Computed values

AlGaP2O8 [C2] by PBE0 (remark: without LO-TO splitting) -> highest Γ-point phonon frequency 1241 cm^-1
LaIrPoO6 [P312] by DFT-HSE06 (remark: without LO-TO splitting) -> highest Γ-point phonon frequency 674 cm^-1
Ca2AuCu [P4/mmm] by HISS+SOC (remark: without LO-TO splitting) -> highest Γ-point phonon frequency 193 cm^-1
LaPdGa [P-6m2] by DFT-HSE06 (remark: without LO-TO splitting) -> highest Γ-point phonon frequency 183 cm^-1
ε-Ti2N, biaxial ε∥ = -2%, (110) plane by DFT-HSE06 (remark: without LO-TO splitting) -> highest Γ-point phonon frequency 715 cm^-1
NaLa2CsTe4 [P2/m], on the lattice of NaLa2TlTe4 by DFT-PBEsol (remark: without LO-TO splitting) -> highest Γ-point phonon frequency 163 cm^-1
Sc2Se3 [R-3] by DFT-PBEsol (remark: without LO-TO splitting) -> highest Γ-point phonon frequency 312 cm^-1
PtCd2 [Fm-3m] by PET-MAD-S 1.6 (machine-learned potential) (remark: without LO-TO splitting) -> highest Γ-point phonon frequency 136 cm^-1